r2SCAN run on SrScAgTe2Se (#36) finished: volumetric mass density = 5.677 g/cm³, mean nearest-neighbour distance = 2.782 Å, a = 4.219 Å, lattice parameter b = 14.35 Å, lattice parameter c = 11.10 Å, Te–neighbour distance averaged over the 3 closest atoms = 2.884 Å
HSE06 run on SnGe3Se3Te (R3m), (11-20) surface, 8.1 Å film finished: ionization potential = 5.18 eV
PBEsol run on UCuGa (#194), (10-10) slab, 15.8-Å-thick slab finished: mean nearest-neighbour distance = 2.641 Å, distance between the top and bottom atomic planes of the slab = 14.55 Å, closest atom–atom distance = 2.512 Å
HSE06 run on TiCoSn (#62), point defect Cd_{Sn}, 1 of 8 replaced (remark: doubtful: the average over energy may be far from the value at the Fermi level itself, and can even change the other way) finished: average DOS within approximately ±0.4 eV of the Fermi level = 0.381 states/eV per atom